rocksalt tantalum(IV) carbide (Fm-3m) / TPSS / density of states within about 0.4 eV of the Fermi level: 0.313 states/eV per atom
hexagonal La2GaAl2Ge (P-6m2) / HISS+SOC / lowest optical phonon at the zone centre (negative if imaginary): 39.64 cm⁻¹
tetragonal Ta2Co (I4/mcm) / MS-B86bl / density of states within about 0.2 eV of the Fermi level: 0.841 states/eV per atom
orthorhombic Hg3ZnSeSTe2 (Amm2) / r2SCAN / volume: 29.7 Å³/atom
tetragonal MgZnO2 (P4/nmm), +3% uniaxial deformation along [100], cell otherwise fixed / revM11 / theoretical band gap: 9.69 eV [measured: Mg0.5Zn0.5O (alloy): band gap 4.5 eV (film)]
rhombohedral Nb3C2 (R3m) / PBEsol / lowest optical phonon at the zone centre (negative if imaginary): 120.4 cm⁻¹ / resistivity from phonons at 300 K (in the basal plane): 28.89 μΩ cm / resistivity from phonons at 300 K (along c): 45.75 μΩ cm / electron-phonon coupling constant λ: 0.704 / electrons' mean free path at 300 K: 4.180 nm
trigonal CsInCdBr6 (P312) / LAK / theoretical smallest direct gap: 3.540 eV
tetragonal KRb3Sr4Bi4 (I4mm), +3.6% biaxial strain in (001), no Poisson relaxation / MN15 / theoretical band gap: 1.68 eV
monoclinic La6As2PSb3 (C2/m) / r2SCAN / density of states within about 0.4 eV of the Fermi level: 0.128 states/eV per atom
monoclinic TiAl6 (C2/m) / PBEsol / volume: 16.2 Å³/atom
MgCd2F6 (P-31m) / HSE06+BSE / binding energy of the lowest direct exciton: 1.204 eV / energy of the lowest bright exciton: 5.074 eV / refractive index at 589 nm with excitons: 1.604
tetragonal Pt2NiIn (P4/mmm) / MS1 / magnetic moment: 0.22 μB/atom